Calculations on cubic W3Ge [Pm-3n, cubic] with HSE06 yield a density of states within about 0.2 eV of the Fermi level of 0.361 states/eV per atom.
Calculations on tetragonal Y2MnPt3Si4 [P-4m2, tetragonal] with HSE12s yield a calculated band gap of 0.00 eV.
Calculations on rhombohedral Sn4HgS5 [R-3m, rhombohedral] with GGA-PBEsol yield a calculated band gap of 0.00 eV.
Calculations on triclinic C7H10NO5P [P-1, triclinic] (under an applied pressure of 2 GPa) with N12 yield a calculated band gap of 3.31 eV.